DFT results

| Crystal | Case | Functional | Remark | ²H quadrupole coupling constant C_Q [MHz] | EFG tensor asymmetry |
|---|---|---|---|---|---|
| low-density amorphous structure of InGaZnO4 at 4.75 grams per cubic centimetre | H atom (of a hydroxyl; nearest O at 0.968 and 2.53 Å; its O has In at 2.06 Å (which has 4 O), In at 2.30 Å (5 O)) at interstitial H (charge +1; as a hydroxyl; nearest metals In at 2.6 Å, In at 2.6 Å, Zn at 3.7 Å, Zn at 3.7 Å and Zn at 3.8 Å) | DFT (r2SCAN) | such values missed their lab check, which had only other elements; a learned potential made the glass | 0.298 | 0.09 |
| amorphous In-Ga-Zn oxide (In:Ga:Zn = 2:1:1) | H atom (neighbours Zn at 1.65 Å (which has 3 O), Zn at 1.81 Å (3 O); nearest O at 2.72 and 2.75 Å) at an O vacancy holding one H (charge +1; as H on metal; the missing O was bonded to 2 In and 2 Zn; nearest metals Zn at 1.8 Å, Zn at 2.0 Å, In at 2.3 Å, In at 2.6 Å and Ga at 3.4 Å) | HSE06 on r2SCAN geometries | such values missed their lab check, which had only other elements; a learned potential made the glass; the sign means little, as η is near 1 | 0.041 | 0.97 |
| amorphous Ga-Zn oxide (Ga:Zn = 5:1) | H atom (of a hydroxyl; nearest O at 0.966 and 2.33 Å; its O has Ga at 1.85 Å (which has 4 O), Zn at 2.01 Å (5 O)) at interstitial H (charge +1; as a hydroxyl; nearest metals Ga at 2.5 Å, Zn at 2.6 Å, Ga at 2.8 Å, Ga at 3.4 Å and Zn at 3.5 Å) | LAK on r2SCAN geometries | such values missed their lab check, which had only other elements; a learned potential made the glass; includes a lasting rearrangement of the glass | 0.295 | 0.07 |